DFT results

the second intermediate in the aqueous cleavage of the Si-Ge bond of Si(OSiH3)3-GeH3 (a cluster model of SiGe under its native oxide) by OH⁻, 3 further explicit waters, etchant at 1 mol/L, associative path; at this point: with the bond broken and a new group on the center | B3LYP-D4/C-PCM | Si–Ge(leaving group) distance: 4.428 angstrom
second intermediate in the cleavage of the Si–Ge bond of the SiGe cluster model SiH(OH)2-GeH3 by OH⁻ in aqueous solution, 3 further explicit waters, etchant at 1 mol/L, associative path; at this point: with the bond broken and a new group on the center | B3LYP-D4/C-PCM | Si–Ge(leaving group) distance: 4.258 angstrom
fourth transition state in the aqueous cleavage of the Si-Ge bond of SiH(GeH3)2-GeH3 (a cluster model of SiGe) by HF2⁻, 3 further explicit waters, etchant at 1 mol/L, associative path; at this point: 2 H transfers | B3LYP-D4/C-PCM | Si–Ge(leaving group) distance: 6.194 angstrom | magnitude of the imaginary vibrational frequency: 93 cm⁻¹
transition state 3 of the Si(GeH3)(OH)2-GeH3 + HF2⁻ reaction in water (Si–Ge scission pathway, cluster model of SiGe), 3 further explicit waters, etchant at 1 mol/L, associative path; at this point: H transfer | B3LYP-D4/C-PCM | Si–Ge(leaving group) distance: 4.845 angstrom | magnitude of the imaginary vibrational frequency: 730 cm⁻¹
second intermediate of Si-Ge bond breaking in the aqueous etching of SiGe by HF (modeled with the SiH2(GeH3)-GeH3 cluster), 3 further explicit waters, etchant at 1 mol/L, associative path; at this point: with the bond broken and a new group on the center | B3LYP-D4/C-PCM | Si–Ge(leaving group) distance: 3.767 angstrom | Si–F distance to the incoming group: 1.657 angstrom | angle between the newly bound group and the leaving group at the reaction center: 166 °
first intermediate in the cleavage of the Si–Ge bond of the SiGe cluster model SiH2(GeH3)-GeH3 by HF2⁻ in water, 3 further explicit waters, etchant at 1 mol/L, associative path; at this point: adduct | B3LYP-D4/C-PCM | Si–Ge(leaving group) distance: 2.496 angstrom | Si–F distance to the incoming group: 1.984 angstrom | angle between the newly bound group and the leaving group at the reaction center: 176 °
first transition state in the aqueous oxidation of the Si-Ge bond of SiH2(OH)-Ge(SiH3)3 (a cluster model of SiGe) by H2O2, 3 further explicit waters, etchant at 1 mol/L, multistep oxidation; at this point: Si-O forms and H transfer | B3LYP-D4/C-PCM | Si–Ge(leaving group) distance: 2.418 angstrom | magnitude of the imaginary vibrational frequency: 376 cm⁻¹ | forming Si–O bond distance: 1.980 angstrom | ∠(incoming group···central atom–leaving group): 85 °
first intermediate in the cleavage of the Si–Ge bond of the SiGe cluster model Si(OH)3-GeH3 by HF2⁻ in water, 3 further explicit waters, etchant at 1 mol/L, associative path; at this point: adduct | B3LYP-D4/C-PCM | Si–Ge(leaving group) distance: 2.401 angstrom | Si–F distance to the incoming group: 1.773 angstrom | angle between the newly bound group and the leaving group at the reaction center: 86 °
second intermediate in the cleavage of the Si–Ge bond of the SiGe cluster model Si(GeH3)2(OH)-GeH3 by OH⁻ in aqueous solution, 3 further explicit waters, etchant at 1 mol/L, associative path; at this point: with the bond broken and a new group on the center | B3LYP-D4/C-PCM | Si–Ge(leaving group) distance: 4.121 angstrom
second intermediate in the cleavage of the Si–Ge bond of the SiGe cluster model SiH(GeH3)(SiH3)-GeH3 by HF2⁻ in aqueous solution, 3 further explicit waters, etchant at 1 mol/L, associative path; at this point: with the bond broken and a new group on the center | B3LYP-D4/C-PCM | Si–Ge(leaving group) distance: 3.526 angstrom | Si–F distance to the incoming group: 1.690 angstrom | angle between the newly bound group and the leaving group at the reaction center: 160 °
first intermediate in the aqueous cleavage of the Si-Ge bond of Si(GeH3)2F-GeH3 (a cluster model of SiGe) by water, 3 further explicit waters, in pure water, associative path; at this point: adduct | B3LYP-D4/C-PCM | Si–Ge(leaving group) distance: 2.400 angstrom | Si–O distance to the incoming group: 1.892 angstrom | angle between the newly bound group and the leaving group at the reaction center: 90 °
first transition state for hydrolysis of the Si-Ge bond of the SiGe cluster model SiH2(OH)-GeH3 in aqueous solution, 3 further explicit waters, in pure water, associative path; at this point: Si-O forms and 2 H transfers | B3LYP-D4/C-PCM | Si–Ge(leaving group) distance: 2.631 angstrom | magnitude of the imaginary vibrational frequency: 292 cm⁻¹ | forming Si–O bond distance: 1.778 angstrom | ∠(incoming group···central atom–leaving group): 176 °
second transition state in the aqueous cleavage of the Si-Ge bond of Si(OSiH3)2(GeH3)-GeH3 (a cluster model of SiGe under its native oxide) by OH⁻, 3 further explicit waters, etchant at 1 mol/L, associative path; at this point: Si-Ge breaks | B3LYP-D4/C-PCM | Si–Ge(leaving group) distance: 2.817 angstrom | magnitude of the imaginary vibrational frequency: 64 cm⁻¹
second transition state in the aqueous oxidation of the Si-Ge bond of Si(OH)3-GeH3 (a cluster model of SiGe) by H2O2, 3 further explicit waters, etchant at 1 mol/L, multistep oxidation; at this point: Ge-O forms, Si-Ge breaks, O-O breaks and 2 H transfers | B3LYP-D4/C-PCM | Si–Ge(leaving group) distance: 2.562 angstrom | magnitude of the imaginary vibrational frequency: 352 cm⁻¹
intermediate in the aqueous oxidation of the Si-Ge bond of SiH(GeH3)2-GeH3 (a cluster model of SiGe) by HO2⁻, 3 further explicit waters, etchant at 1 mol/L, multistep oxidation; at this point: adduct | B3LYP-D4/C-PCM | Si–Ge(leaving group) distance: 2.408 angstrom | Si–O distance to the incoming group: 1.859 angstrom | angle between the newly bound group and the leaving group at the reaction center: 87 °
second intermediate in the aqueous cleavage of the Si-Ge bond of Si(GeH3)(OH)2-GeH3 (a cluster model of SiGe) by water (helped by NH3), 3 further explicit waters, etchant at 1 mol/L, associative path; at this point: with the bond broken and a new group on the center | B3LYP-D4/C-PCM | Si–Ge(leaving group) distance: 4.233 angstrom
fourth transition state in the aqueous cleavage of the Si-Ge bond of SiH(GeH3)(OH)-GeH3 (a cluster model of SiGe) by HF2⁻, 3 further explicit waters, etchant at 1 mol/L, associative path; at this point: H transfer | B3LYP-D4/C-PCM | Si–Ge(leaving group) distance: 7.194 angstrom | magnitude of the imaginary vibrational frequency: 693 cm⁻¹
first intermediate in the cleavage of the Si–Ge bond of the SiGe cluster model Si(GeH3)(OH)2-GeH3 by HF2⁻ in water, 3 further explicit waters, etchant at 1 mol/L, associative path; at this point: adduct | B3LYP-D4/C-PCM | Si–Ge(leaving group) distance: 2.410 angstrom | Si–F distance to the incoming group: 1.811 angstrom | angle between the newly bound group and the leaving group at the reaction center: 87 °
first transition state in the aqueous oxidation of the Si-Ge bond of SiH(GeH3)(SiH3)-GeH3 (a cluster model of SiGe) by HO2⁻, 3 further explicit waters, etchant at 1 mol/L, multistep oxidation; at this point: Si-O forms | B3LYP-D4/C-PCM | Si–Ge(leaving group) distance: 2.393 angstrom | magnitude of the imaginary vibrational frequency: 81 cm⁻¹ | forming Si–O bond distance: 2.250 angstrom | ∠(incoming group···central atom–leaving group): 85 °
transition state 3 of the SiH2(OH)-Ge(GeH3)3 + HF2⁻ reaction in water (Si–Ge scission pathway, cluster model of SiGe), 3 further explicit waters, etchant at 1 mol/L, associative path; at this point: H transfer | B3LYP-D4/C-PCM | Si–Ge(leaving group) distance: 4.207 angstrom | magnitude of the imaginary vibrational frequency: 996 cm⁻¹
the first transition state in the aqueous cleavage of the Si-Ge bond of Si(GeH3)(OH)2-GeH3 (a cluster model of SiGe) by HO2⁻ (keeping its O-O bond), 3 further explicit waters, etchant at 1 mol/L, associative path; at this point: Si-O forms | B3LYP-D4/C-PCM | Si–Ge(leaving group) distance: 2.421 angstrom | magnitude of the imaginary vibrational frequency: 110 cm⁻¹ | forming Si–O bond distance: 2.378 angstrom | ∠(incoming group···central atom–leaving group): 177 °
second transition structure along the aqueous reaction pathway for F⁻-mediated Si–Ge scission in SiGe modeled as a Si(GeH3)F2-GeH3 cluster, 3 further explicit waters, etchant at 1 mol/L, associative path; at this point: Si-Ge breaks | B3LYP-D4/C-PCM | Si–Ge(leaving group) distance: 3.522 angstrom | magnitude of the imaginary vibrational frequency: 41 cm⁻¹
the first transition state in the aqueous oxidation of the Si-Ge bond of SiH(GeH3)F-GeH3 (a cluster model of SiGe) by peracetic acid, 3 further explicit waters, etchant at 1 mol/L, multistep oxidation; at this point: Si-O forms and H transfer | B3LYP-D4/C-PCM | Si–Ge(leaving group) distance: 2.402 angstrom | magnitude of the imaginary vibrational frequency: 276 cm⁻¹ | forming Si–O bond distance: 2.091 angstrom | ∠(incoming group···central atom–leaving group): 82 °
the first intermediate in the aqueous cleavage of the Si-Ge bond of SiH2(GeH3)-GeH3 (a cluster model of SiGe) by NH2O⁻, 3 further explicit waters, etchant at 1 mol/L, associative path; at this point: adduct | B3LYP-D4/C-PCM | Si–Ge(leaving group) distance: 2.566 angstrom | Si–O distance to the incoming group: 1.865 angstrom | angle between the newly bound group and the leaving group at the reaction center: 174 °